Simulation summary

| formula | system | functional | remark | min. O-Hf bond distance [Å] | length of the longest oxygen–hafnium bond [Å] | surface–adsorbate O–Mo bond length [Å] |
|---|---|---|---|---|---|---|
| pristine monoclinic HfO2(001) | surface O atom (bonded to 2 Hf, and to Mo of the adsorbate; level with the adsorbate-free surface's top heavy atom) beside intact adsorbed MoO2Cl2, coverage 0.95 × 10¹⁴ cm⁻² | r2SCAN+rVV10 | the surface is metastable, as it has a lower form; partly dissociated, with a bond stretched by over 18%; at best metastable, as a reacted form is lower; a bond of the surface opens | 1.98 | 2.09 | 2.19 |